Calculations on InV2 (I4/mmm) with vdW-DF3-opt1 yield a softest optical mode frequency at q = 0 (negative if unstable) of 160.4 cm^-1.

With GGA-PBEsol, we obtain for Sr2AlTaO6 (strontium aluminum tantalate) (Fm-3m) (in the Ba2AlTaO6 lattice) a softest optical mode frequency at q = 0 (negative if unstable) of 22.43 cm^-1, an average ε∞ of 4.381, a directionally averaged long-wavelength refractive index of 2.093 and a birefringence n∥ − n⊥ relative to the optic axis of 0.000.

Calculations on CSn7 (P-43m) (+3% [001]/[110] shear strain) with PET-MAD-S 1.6 (machine-learned potential) yield a softest optical mode frequency at q = 0 (negative if unstable) of 49.98 cm^-1.

Calculations on CdKO2Rb (I4mm) with GGA-PBEsol yield a softest optical mode frequency at q = 0 (negative if unstable) of 64.95 cm^-1, an average ε∞ of 3.271, an orientation-averaged phonon thermal conductivity at room temperature of 1.481 W/m-K, a basal-plane (⊥ c) lattice thermal conductivity at room temperature of 1.319 W/m-K, a lattice contribution to the c-axis thermal conductivity at room temperature of 1.804 W/m-K and an average lattice thermal conductivity of the isotopically pure crystal at room temperature of 1.486 W/m-K.

With r²SCAN, we obtain for Cd3S4Se2Sn3 (P3m1) a softest optical mode frequency at q = 0 (negative if unstable) of 34.94 cm^-1.

With PET-MAD-S 1.6+D3(BJ) (machine-learned potential), we obtain for AsSeCl (P3m1) (-1.5% biaxial strain in the (0001) plane) a softest optical mode frequency at q = 0 (negative if unstable) of 100.2 cm^-1.

Calculations on HfNi6Sc3Zr2 (C2/m) (biaxially strained by +2% in the (001) plane) with PET-MAD-S 1.6 (machine-learned potential) yield a softest optical mode frequency at q = 0 (negative if unstable) of -39.39 cm^-1.

With PET-OMat-S (machine-learned potential), we obtain for Ca2CoLa4Ni3 (Cm) (biaxially strained by +2% in the (001) plane) a softest optical mode frequency at q = 0 (negative if unstable) of 49.77 cm^-1.

With GGA-PBEsol, we obtain for Al3V2 (C2/m) (-2% uniaxial strain parallel to [001]) a softest optical mode frequency at q = 0 (negative if unstable) of 196.5 cm^-1.

With r²SCAN, we obtain for Al3Co2Cu (Cmmm) a softest optical mode frequency at q = 0 (negative if unstable) of 95.81 cm^-1.

Calculations on ordered SnS0.4Se0.4Te0.2 (R3m) (+2.4% (10-10) biaxial strain, out-of-plane dimension fixed) with PET-OMat-S (machine-learned potential) yield a softest optical mode frequency at q = 0 (negative if unstable) of 24.79 cm^-1.

Calculations on infinite-layer CaCuO2 with GGA-PBEsol yield a softest optical mode frequency at q = 0 (negative if unstable) of 114.6 cm^-1.

Calculations on AuC2Rb (P4/mmm) (-4.5% uniaxial deformation along [001], cell otherwise fixed) with r²SCAN yield a softest optical mode frequency at q = 0 (negative if unstable) of 33.88 cm^-1, an average ε∞ of 4.325 and a directionally averaged long-wavelength refractive index of 2.080.

With GGA-PBEsol, we obtain for TaCuAl (P-62m) a softest optical mode frequency at q = 0 (negative if unstable) of 91.97 cm^-1.

With r²SCAN, we obtain for Al2NP (Pmn2_1) (biaxially strained by +2% in the (001) plane) a softest optical mode frequency at q = 0 (negative if unstable) of 109.8 cm^-1, an orientation-averaged phonon thermal conductivity at room temperature of 27.92 W/m-K and an average lattice thermal conductivity of the isotopically pure crystal at room temperature of 27.93 W/m-K.

Calculations on Tl3Ga3SeS2Te3 (P1) with rVV10 yield a softest optical mode frequency at q = 0 (negative if unstable) of 25.81 cm^-1.

Calculations on PbTi2Zn (P4/mmm) with LDA yield a softest optical mode frequency at q = 0 (negative if unstable) of 127.0 cm^-1.

Calculations on BaSrIn (F-43m) with HSE yield a softest optical mode frequency at q = 0 (negative if unstable) of 87.23 cm^-1.

Calculations on Ca3Co6Lu2Y (Cmmm) with r²SCAN yield a softest optical mode frequency at q = 0 (negative if unstable) of 80.04 cm^-1.

With r²SCAN, we obtain for Ca3OsSc2 (P4/mmm) a softest optical mode frequency at q = 0 (negative if unstable) of 45.13 cm^-1.

With r²SCAN+D3(BJ), we obtain for BaCaBiSbO6 (R3) a softest optical mode frequency at q = 0 (negative if unstable) of 106.5 cm^-1, an average ε∞ of 4.730, a directionally averaged long-wavelength refractive index of 2.175 and a birefringence n∥ − n⊥ relative to the optic axis of -0.083.

Calculations on BeCu2BrCl3 (Cm) (-1.6% biaxial strain in the (010) plane) with HSE yield a softest optical mode frequency at q = 0 (negative if unstable) of 51.51 cm^-1.

With HSE, we obtain for FePt2Zn (P4/mmm) a softest optical mode frequency at q = 0 (negative if unstable) of 74.46 cm^-1.

With GGA-PBEsol, we obtain for AlNbRhRu (I-4m2) (in the NbRuNiAl lattice) a softest optical mode frequency at q = 0 (negative if unstable) of 166.6 cm^-1.

Calculations on Fe2Si (diiron silicide) (P-3m1) with GGA-PBEsol yield a softest optical mode frequency at q = 0 (negative if unstable) of 224.8 cm^-1.

With B3LYP, we obtain for ordered Hg0.25Mg0.75S0.75Se0.25 (R3m) a softest optical mode frequency at q = 0 (negative if unstable) of 32.48 cm^-1.

Calculations on AgHf2Mo (P4/mmm) with GGA-PBEsol yield a softest optical mode frequency at q = 0 (negative if unstable) of 82.92 cm^-1, a basal-plane ρe-ph at room temperature of 23.75 μΩ cm, a ρph(300 K) along c of 18.42 μΩ cm, an electron-phonon interaction constant lambda of 0.470 and an electronic mean free path ℓ at room temperature of 5.269 nm.

With GGA-PBEsol, we obtain for CaLa2Mg (P4mm) a softest optical mode frequency at q = 0 (negative if unstable) of 64.42 cm^-1.

With r²SCAN, we obtain for RbIBr2 (R-3m) a softest optical mode frequency at q = 0 (negative if unstable) of 47.65 cm^-1, an average ε∞ of 2.659, a directionally averaged long-wavelength refractive index of 1.631 and a birefringence n∥ − n⊥ relative to the optic axis of 0.559.

Calculations on CTa2Zr (Cmmm) with optPBE-vdW yield a softest optical mode frequency at q = 0 (negative if unstable) of 105.3 cm^-1.

Calculations on Hf2O9PbSr3 (P-3m1) (in the Ba3Hf2PbO9 lattice) with r²SCAN yield a softest optical mode frequency at q = 0 (negative if unstable) of -122.0 cm^-1, an average ε∞ of 4.271, a directionally averaged long-wavelength refractive index of 2.067 and a birefringence n∥ − n⊥ relative to the optic axis of -0.003.

Calculations on AlC2Hf4P (P-6m2) with HSE yield a softest optical mode frequency at q = 0 (negative if unstable) of 71.56 cm^-1.